Task: estimate the HSE06+D3 result for CdHg2SeS2 (Cmc2_1).
Answer: total magnetic moment per atom 0.00 μB/atom

Task: estimate the r²SCAN+rVV10 result for BeZn3Se4 (P-43m).
Answer: total magnetic moment per atom 0.00 μB/atom